Formula  Symmetry  System  Functional  Result
Cs3InAs2  P21/c  temperature: 300  r2SCAN+rVV10  lattice thermal conductivity in its best direction at 300 K by the Boltzmann equation in r2SCAN 0.26 W/(m K); mean lattice thermal conductivity with one isotope of each element at 300 K by the Boltzmann equation in r2SCAN 0.24 W/(m K); share of the heat-carrying phonons' scattering that is by four-phonon collisions at 300 K by the Boltzmann equation in r2SCAN 18.0 %; free path beyond which half of the heat is carried at 300 K by the Boltzmann equation in r2SCAN 3.7 nm; lattice thermal conductivity along a at 300 K by the Boltzmann equation in r2SCAN 0.26 W/(m K); lattice thermal conductivity along b at 300 K by the Boltzmann equation in r2SCAN 0.24 W/(m K)
YC  C2/m  (40-3) surface  r2SCAN+rVV10  work function 3.22 eV
RhTe₃  Im3̄  -  r2SCAN  formation energy -0.18 eV per atom
BaMgPt₂O₆  C222₁  -  r2SCAN  shear modulus 41 GPa; Young's modulus 107 GPa
ordered Hg₀.₅Cd₀.₅S  I4̄2d  -  r2SCAN+rVV10  formation energy -0.49 eV per atom
ReTcB₄  Pmmn  (001) surface plane  r2SCAN  surface energy 3.24 J/m²
Be2GeO4  I-4  temperature: 300  r2SCAN  lattice thermal conductivity along c at 300 K by the Boltzmann equation in r2SCAN 51.97 W/(m K); rise in the lattice thermal conductivity in r2SCAN at 300 K with one isotope of each element 9.8 %
Ba₄Ni₃H₁₂  Im3̄m  wavelength: 555, thickness: 200  PBEsol  redness a* -8; yellowness b* -5; chroma C* 9; share of sunlight that a flat surface absorbs 59 %; transmittance of daylight through a film 200 nm thick 2 %; width of the hyperbolic range of photon energy 0.00 eV
KTh₂Si₆N₁₁  P4bm  -  r2SCAN  theoretical least direct gap 3.00 eV
Li3CdGeP3  Cc  (13-3) surface  r2SCAN  surface energy 0.63 J/m²
TiNb₂Te₆  R3̄  -  vdW-DF-cx  density 7.20 g/cm³; energy above competing phases 37 meV/atom; states at Fermi level 0.68 per eV per atom
Bi₂OF₄  P2₁/m  -  r2SCAN+rVV10  volume 14.5 Å³ per atom